Calculated properties

Task: estimate the r²SCAN result for HfSiO4 (space group Imm2, orthorhombic) (on the lattice of GeSiO4).
Answer: average electron effective mass 0.66 mₑ

Q: What does r²SCAN+D3(BJ) give for I-AuBr (space group I41/amd, tetragonal) (+2.4% shear strain between [001] and [100])?
A: The average electron effective mass is 0.20 mₑ.

Q: What does GGA-PBE give for Ga2AlPAs2 (space group P3m1, trigonal)?
A: The average electron effective mass is 0.06 mₑ.

Task: estimate the DFT-LDA result for elpasolite Cs2NaYCl6.
Answer: average electron effective mass 1.49 mₑ

Task: estimate the r²SCAN+rVV10 result for tetragonal AgInS2 (-1% biaxial strain in the (110) plane).
Answer: average electron effective mass 0.13 mₑ

Q: What does r²SCAN give for LaYO3 (space group P3m1, trigonal) (+4.5% biaxial strain in the (10-10) plane, other dimensions held)?
A: The average electron effective mass is 0.96 mₑ.

Q: What does PBE+D3(BJ) give for 2H-PbI2 (space group P-3m1, trigonal) (-1.2% biaxial strain in the (0001) plane)?
A: The average electron effective mass is 0.31 mₑ.

Q: What does PBE+D4 give for Na2CaH2Cl2 (space group P4/mmm)?
A: The average electron effective mass is 0.61 mₑ.

Task: estimate the r²SCAN result for Ga6AlP2As5 (space group R3m, rhombohedral) (+2% uniaxial strain along [0001]).
Answer: average electron effective mass 0.08 mₑ

Task: estimate the GLLB-SC result for Zr3Si3N8 (space group R-3m, rhombohedral).
Answer: average electron effective mass 0.60 mₑ

Task: estimate the GGA-PBE result for KScZr2O6 (space group Amm2).
Answer: average electron effective mass 1.64 mₑ

Q: What does GGA-PBEsol give for Cu2O (space group Pn-3m, cubic) (+2.4% biaxial strain in the (110) plane, other dimensions held)?
A: The average electron effective mass is 0.93 mₑ.
Measurements on unstrained Cu2O (cuprite, Pn-3m) find an electron mass of 0.99 m_e (polaron mass, uncorrected).

Task: estimate the DFT-LDA result for TlSbO3 (space group R-3) (remark: doubtful: it relaxed to a cell whose proportions differ from the given one's by over 8%).
Answer: average electron effective mass 1.61 mₑ

Q: What does r²SCAN+rVV10 give for Pb3ZrSn2O9 (space group Cmmm)?
A: The average electron effective mass is 0.32 mₑ.

Task: estimate the GFN1-xTB (tight binding) result for h-BN (space group P63/mmc).
Answer: average electron effective mass 0.71 mₑ

Task: estimate the rVV10 result for PbZnO2 (space group Pmma, orthorhombic).
Answer: average electron effective mass 0.41 mₑ